First-principles data

slab model of the orthorhombic Pca21 ZrO2 (100) surface (free-standing, 8 cation layers), P ∥ c, 2 × (O → 2 F) per face, 26 Å² cell; r2SCAN+rVV10 (remark: not checked against measurements); polar displacement in the film's middle as a share of the bulk's (along the bulk's direction) 101 %; polar displacement of the cations relative to the anions in the film's middle (in-plane magnitude) 0.291 Å; polar displacement of the cations relative to the anions in the film's middle (out-of-plane magnitude) 0.000 Å
slab model of the orthorhombic Pca21 HfO2 (011) surface (free-standing, 8 cation layers), c as the polar axis, biaxial strain of -3%, OH⁻/H⁺ adsorbed on the positive/negative polar surfaces, 1 each per 35 Å²; r2SCAN+rVV10 (remark: not checked against measurements; it may have no barrier to the lower form; only metastable); polar displacement in the film's middle as a share of the bulk's (along the bulk's direction) 105 %; polar displacement of the cations relative to the anions in the film's middle (in-plane magnitude) 0.215 Å; polar displacement of the cations relative to the anions in the film's middle (toward the positive face) 0.236 Å
freestanding AlN thin film with (0001) orientation and 6 cation layers derived from the wurtzite structure (P63mc), 4 H⁺ on the negative surface balanced by as many OH⁻ on the positive surface, adsorbed in a 33 Å² (2×2) cell; r2SCAN+rVV10 (remark: not checked against measurements); polar displacement in the film's middle as a share of the bulk's (along the bulk's direction) 112 %; polar displacement of the cations relative to the anions in the film's middle (in-plane magnitude) 0.000 Å; polar displacement of the cations relative to the anions in the film's middle (toward the positive face) 0.661 Å
slab model of the orthorhombic Pca21 Hf0.5Zr0.5O2 (010) surface (free-standing, 4 cation layers), c-axis polarization, alternating hafnium and zirconium planes, H2O uptake of 2 per 27 Å² per side; r2SCAN+rVV10 (remark: not checked against measurements); polar displacement in the film's middle as a share of the bulk's (along the bulk's direction) 107 %; polar displacement of the cations relative to the anions in the film's middle (in-plane magnitude) 0.310 Å; polar displacement of the cations relative to the anions in the film's middle (out-of-plane magnitude) 0.000 Å
a free-standing (10-10) film of 6 cation layers cut from wurtzite (P63mc) GaN, at +2% biaxial strain, bare; r2SCAN+rVV10 (remark: not checked against measurements); polar displacement in the film's middle as a share of the bulk's (along the bulk's direction) 102 %; polar displacement of the cations relative to the anions in the film's middle (in-plane magnitude) 0.676 Å; polar displacement of the cations relative to the anions in the film's middle (out-of-plane magnitude) 0.000 Å
a free-standing (11-20) film of 10 cation layers cut from wurtzite (P63mc) ZnO, with 4 H2O taken up on each face per 29 Å² cell; r2SCAN+rVV10 (remark: not checked against measurements); polar displacement in the film's middle as a share of the bulk's (along the bulk's direction) 100 %; polar displacement of the cations relative to the anions in the film's middle (in-plane magnitude) 0.626 Å; polar displacement of the cations relative to the anions in the film's middle (out-of-plane magnitude) 0.000 Å